PBEsol ΔSCF on r²SCAN+rVV10 geometries predicts that a surface Al atom (bonded to 3 O, and to C of the adsorbate; 0.7 Å above the adsorbate-free surface's top heavy atom) beside reacted SiMe3(OH) (split into C2H7OSi (on Al and O) and CH3 (on Al)) on bare α-Al2O3(0001) (coverage 0.73 per nm²) (remark: its lab check passed, but had no case like this; other products may be lower) has a ΔEB(Al 2p3/2) relative to the substrate line of -0.55 eV.
RPBE ΔSCF on r²SCAN+rVV10 geometries predicts that a surface Al atom (bonded to 6 Ni and 4 Al, and to O of the adsorbate; 0.1 Å above the adsorbate-free surface's top heavy atom; one of 2 alike) beside intact adsorbed CF3COOH on bare NiAl(110) (coverage 1.08 per nm²) (remark: its lab check passed, but had no case like this) has a ΔEB(Al 2p3/2) relative to the substrate line of 0.25 eV.